Simulation summary

Compound; Symmetry; System; Functional; Remark; Result
V2Rh3; I4/mmm, #139; -; GGA-PBEsol; -; volume 13.3 Å^3/atom
Ti6MnSb2; P-62m, #189; -; GGA-PBEsol; -; volume 17.0 Å^3/atom
WMn2B4; Immm, #71; biaxially strained by +1.5% in the (010) plane; MACE-MPA-0 (machine-learned potential); -; volume 8.5 Å^3/atom
NaCa4Ta3O12; Im-3m, #229; -; HSE06; -; volume 12.9 Å^3/atom
IrNi7; Fm-3m, #225; -; MACE-MPA-0 (machine-learned potential); -; "longitudinal acoustic velocity (polycrystalline average) 5.833 km/s; S-wave velocity of the polycrystalline material 3.093 km/s; Debye temperature from elastic constants 456.4 K"
LaTaN2O; Fmmm; -; r²SCAN; -; electron effective mass m* 0.38 m_0
Cd2Mg2SSe3; P3m1, #156; -; TASK; -; directionally averaged hole effective mass (harmonic mean) 0.552 m_0
SnSSe; Cmc2_1, #36; -; MS0; doubtful: it includes the strain energy of another functional's geometry; configurational energy (Pmn21 ordering taken as zero) 8.926 meV atom⁻¹
Ag8Ge; I4/mmm; -; r²SCAN; -; "ρ 9.971 g/cm^3; average nearest-neighbor distance 2.901 angstrom; unit-cell edge length a 8.716 angstrom; unit-cell edge length c 4.102 angstrom; ⟨dNN⟩ (Ge site, 12-fold coordination) 2.902 angstrom"
MgRuCuZn; Pmmm, #47; biaxially strained by +2.4% in the (001) plane; r²SCAN; -; volume 14.1 Å^3/atom
Pb4MnSe2Te3; I4mm, #107; biaxially strained by +1.2% in the (001) plane; PBEsol+DMFT; not the ground state; "largest long-lived d-shell local moment in the paramagnetic state 4.857 μB; largest equal-time local magnetic moment of any d shell 4.872 μB"
UPd2Al3; P6/mmm, #191; -; r²SCAN; not the ground state; "S-wave velocity of the polycrystalline material 3.010 km/s; Debye temperature from elastic constants 382.0 K"
W2Ru5Ni; Amm2, #38; biaxially strained by -2% in the (001) plane; r²SCAN; -; volume 13.3 Å^3/atom
NiCO5; P1, #1; up-up-down-down spin configuration; rVV10; -; "maximum spin magnetic moment on a single atom 1.151 μB; ΔE with respect to the FM-start solution 0.338 meV per Ni atom"
YTaPb; P4/nmm, #129; fixed YTaGe cell; r²SCAN; -; density of states N(E) averaged over approximately EF ± 0.2 eV 0.793 states/eV per atom
3R-Lu2CCl2; -; uniaxial strain ∥ [1-100]: -1%; HSE06+D3(BJ); -; computed minimum direct band gap 1.820 eV